AsS2 (P-1); r2SCAN+rVV10; average Bader volume of As 20.0 Å^3; average Bader volume of S 26.0 Å^3
SnTlIF2 (P21/m, no. 11); r2SCAN+rVV10; thallium electric field gradient (V_zz) -6.66 ×10²¹ V/m²; EFG asymmetry (Tl) 0.06; tin electric field gradient (V_zz) -24.0 ×10²¹ V/m²; EFG asymmetry (Sn) 0.29; iodine electric field gradient (V_zz) 9.85 ×10²¹ V/m²; EFG asymmetry (I) 0.52
Ni2BaSbAs (I4mm, no. 107); r2SCAN; real part of the dielectric function at 633 nm -0.03; optical dielectric constant (imaginary part, 633 nm) 8.8
In2Ba3Sb4 (Pnnm, no. 58); r2SCAN+rVV10; 5p orbital population per Ba atom (occupied states) 6.0; occupied Ba 5p band center relative to the valence band maximum -13.63 eV; 5s orbital population per In atom (occupied states) 1.2; occupied In 5s band center relative to the valence band maximum -5.81 eV; 5p orbital population per In atom (occupied states) 1.9; 5s orbital population per Sb atom (occupied states) 1.7
GeNb2O6 (C2/c, no. 15); r2SCAN; electron effective mass 1.90 m_0
CoY6Te2 (Amm2, no. 38); r2SCAN+rVV10; normalized volume derivative of the magnetic moment, (V/M)(dM/dV) 1.53; hydrostatic bulk modulus 59.5 GPa
C8H6CrO4 (P-1, no. 2); r2SCAN+rVV10; 2p orbital population per O atom (occupied states) 4.4; occupied O 2p band center relative to the valence band maximum -6.27 eV
Ca4YO(BO3)3 (Cm); r2SCAN; electron DOS mass m_de 0.71 m_0; N_c at 300 K 1.5e+19 per cm³; energy difference between the first and second conduction bands 0.67 eV; valence-band hole effective mass 3.8 m_0; valence-band density-of-states effective mass 4.5 m_0; hole effective density of states (Nv) at 300 K 2.4e+20 per cm³
La2TiPt4Ga3 (P-4m2); r2SCAN; shortest Pt–Ga distance 2.51 Å; shortest Ti–Pt distance 2.60 Å; shortest La–Pt distance 3.29 Å
UInPb2S6 (R3, no. 146); r2SCAN+rVV10 shifted to the HSE06 gap; ordinary-ray index of refraction at a wavelength of 589 nm 3.24; RI at 589 nm (along c) 3.09
GaCuV2 (P4/mmm, no. 123); r2SCAN; ħω_p (intraband, unscreened) 3.95 eV; lowest bare plasma energy over all polarisations 3.38 eV; lowest plasmon energy 16.65 eV; percentage of solar radiation absorbed by an opaque slab 47 %; daylight transmission at 10 nm thickness 17 %; energy width ΔE of the hyperbolic window 0.00 eV
MnCuAgCl6 (C2/c, no. 15); r2SCAN+U; magnetization M 0.6 Bohr magnetons per atom
Ni2YbH6 (P6/mmm, no. 191); HSE06; theoretical energy band gap 0.0 eV
AlSrBa (I4mm, no. 107); r2SCAN; B_0 17 GPa
PdInSn (F-43m); r2SCAN; CIELAB lightness L* 84; CIELAB a* -2; CIELAB b* -10; C*_ab 10
FeCrVTi (P4mm, no. 99); r2SCAN; average Bader charge of Ti 1.09 e; average Bader charge of V 0.60 e; average Bader charge of Cr -0.63 e; average Bader charge of Fe -1.07 e